{"compound": "Zn3As2", "space_group": "Pn-3m", "system": "on the lattice of Zn3P2", "method": "PW91", "remark": "doubtful", "electronic density of states near the Fermi level (within about 0.2 eV) [states/eV per atom]": 0.131}
{"compound": "K2AgSbI6", "space_group": "Fm-3m, No. 225", "method": "DFT (r2SCAN)", "calculated density [g/cm³]": 4.168, "average nearest-neighbor distance [Å]": 3.222, "a [Å]": 11.95, "avg. NN distance at the I site (2 neighbors) [Å]": 2.986}
{"compound": "MnCoTe2S2", "space_group": "Pm", "system": "+1.2% biaxial strain in the (001) plane", "method": "DFT-PBE", "remark": "doubtful", "electronic density of states near the Fermi level (within about 0.2 eV) [states/eV per atom]": 0.676, "near-EF spin polarization [%]": 20.07, "max. atomic spin moment ms [μB]": 2.447, "energy relative to the unstrained structure [meV atom⁻¹]": 2.169, "mean in-plane stress (negative in compression) [GPa]": 1.535}
{"compound": "RbCeOSe", "space_group": "Pmm2, No. 25", "system": "+1.2% biaxial strain parallel to (001)", "method": "SevenNet-l3i5 (machine-learned potential)", "volume [Å^3/atom]": 33.7}
{"compound": "Li2CdZnF6", "space_group": "R3, No. 146", "system": "-1.5% biaxial strain parallel to (11-20)", "method": "SevenNet-l3i5 (machine-learned potential)", "volume [Å^3/atom]": 11.6}
{"compound": "CdHgZn2S4", "space_group": "P3m1", "system": "P3m1 order with 10% unlike pairs", "method": "Stillinger-Weber (force field)", "ΔE relative to the P3m1 ordered structure (20% unlike pairs) [meV atom⁻¹]": 0.239}
{"compound": "molybdenum mononitride", "space_group": "P6_3mc, No. 186", "method": "TPSS", "remark": "doubtful", "electronic density of states near the Fermi level (within about 0.2 eV) [states/eV per atom]": 0.705, "Fermi-surface average of vF [10⁵ m/s]": 3.747}
{"compound": "zirconium disulphide", "system": "nanosheet, biaxially strained in plane by -1%", "method": "DFT-PBEsol", "calculated minimum direct energy gap [eV]": 1.611}